Simulation summary

When a surface Hf atom (bonded to 6 O, and to O of the adsorbate; 1.7 Å below the adsorbate-free surface's top heavy atom) beside adsorbed atomic O on hydroxylated monoclinic HfO2(-111), with 2.3 terminal OH and 2.3 bridging OH per nm² (coverage 0.76 per nm²) is calculated with HSE06 ΔSCF on r²SCAN+rVV10 geometries (remark: its lab check passed, but had no case like this; its calibration, in a metal, may not carry over; less sure for a transition metal in a compound), the hafnium 4f7/2 ionisation energy referred to the adsorbate-free surface's vacuum level after calibration against a single measured line is 21.38 eV.